DFT results

Calculations on monoclinic Mg₅Cd₂O₇ [C2/m, no. 12] with SevenNet-0 (machine-learned potential) yield a formation energy per atom of -2.18 eV atom⁻¹.